DFT results

At the r2SCAN level, an O atom (bonded to 2 In and 2 Zn; 2.99 Å from the defect) at an O vacancy holding two H (charge +2; as one H on metal and a hydroxyl; the missing O was bonded to 2 In and 2 Zn; nearest metals Zn at 1.8 Å, Zn at 2.3 Å, In at 2.5 Å, In at 2.6 Å and Zn at 2.8 Å) in a-In-Zn-O (cation ratio In:Zn = 1:3) (remark: such values missed their lab check; a learned potential made the glass) shows a nuclear quadrupole coupling constant C_Q of ¹⁷O of -2.94 MHz and an electric-field-gradient (EFG) asymmetry η of 0.65. At the r2SCAN level, Sn on Zr's site at the I2 stacking fault on (0001) in Zr (P63/mmc) (remark: not checked against measurements) shows an E_seg at the site nearest the fault plane, negative for binding of -0.377 eV.